DFT results

According to optB88-vdW//rev-vdW-DF2, an adlayer of Al(CH3) on Al-terminated Ni2Al3(10-11) (1.21 nm² cell) (remark: not checked against measurements) has an E_f per adsorbate at 10.8 nm⁻² (average, referenced to Al(s), CH4(g) and H2(g)) of 0.40 eV.
At the r²SCAN on HSE06 geometries level, La on Hf's site in HfO2 in Pca21 (charge +1, spin 1, about C1 symmetry, nucleus: La with 8 O at 2.28 to 3.03 Å, part of the defect, 4.7 Å from the atom with the most spin) (remark: a lower, rearranged state exists; the defect's images may have set the spin's place; the electron may be partly the host's own; the isotropic part lacks core polarization) shows an isotropic hyperfine constant a_iso of ¹³⁹La of 78.0 MHz and an axial component T of the ¹³⁹La A-tensor (A∥ = a_iso + 2T) of 23.2 MHz.
At the HSE06-D3(BJ) on r²SCAN+rVV10 geometries level, a 4-layer stack of GaSe in AbbA CaaC AbbA BaaB stacking (sites lettered from the bottom, anions in capitals) (remark: not checked against measurements) shows an electrostatic potential jump from the vacuum below to the vacuum above of -1.4 mV and an out-of-plane polarization P_2D (positive upward) of -0.012 pC/m.
According to LAK on r²SCAN geometries, an In atom (neighbours O at 2.06, 2.11, 2.20, 2.28 and 2.60 Å; nearest metal In at 3.23 Å; 2.1 Å from the defect) at an O vacancy holding one H (charge 0; as H on metal; the missing O was bonded to 2 In and 2 Zn; nearest metals Zn at 2.0 Å, In at 2.1 Å, In at 2.1 Å, Zn at 3.2 Å and Zn at 3.5 Å) in amorphous indium gallium zinc oxide with an atomic ratio of In:Ga:Zn = 5:1:3 (remark: not checked against measurements; a learned potential made the glass; it may ionize in a larger cell; the isotropic part lacks core polarization; this form is never the stable one in HSE06) has an isotropic hyperfine parameter a for In-115 of 1054 MHz, a principal ¹¹⁵In hyperfine coupling constant of least magnitude of 1020 MHz, a principal hyperfine parameter Aii of ¹¹⁵In (second largest in magnitude) of 1024 MHz and a ¹¹⁵In A-tensor principal value (largest by absolute value) of 1119 MHz.